Calculated properties

Al(IO3)3 in P63, (10-10) surface, ending in O over O, I and O, from the bulk band edges; r²SCAN; electron affinity χ: 4.66 eV
YVO4 in I41/amd, O vacancy; r2SCAN with HSE06 band edges (remark: further charges may be stable); number of unpaired electrons in the +2 charge state: 0.00; number of unpaired electrons in the +1 charge state: 1; number of unpaired electrons in the 0 charge state: 0.00
KNa2YSi6O15 in Imma, interstitial H; r2SCAN with HSE06 band edges; (+/-) charge transition level above the VBM: 4.54 eV; (+/-) charge transition level below the CBM: 2.17 eV
monoclinic HfO2, N-Li pair (N(O)–Li(i)); r²SCAN (remark: N_O–Li_i(+6) may not be converged; N_O–Li_i(+5) may not be converged); (6+/5+) charge transition level above the VBM: -0.11 eV